DFT results

As_2O≡Ga• defect near the interface of Al<sub>2</sub>O<sub>3</sub> on cation-ended In<sub>0.5</sub>Ga<sub>0.5</sub>As(001), 0.4 Å into the In0.5Ga0.5As from interface 1, the upper cation-terminated (001) face of In0.5Ga0.5As against Al2O3 by HSE06 hybrid DFT (remark: one site in one model; shallow levels aren't counted) -> lowest-energy charge state over the entire In<sub>0.5</sub>Ga<sub>0.5</sub>As bandgap 1 e